Calculated properties

Q: What does PBE0-D3(BJ)//ωB97X-D3(BJ) give for the gas-phase dissociative ionization e⁻ + Zn(CH2Ph)Cl → Zn(CH2Ph) + Cl⁺ + 2 e⁻ (remark: not checked against measurements)?
A: The thermodynamic threshold (T = 0 K) is 17.45 eV.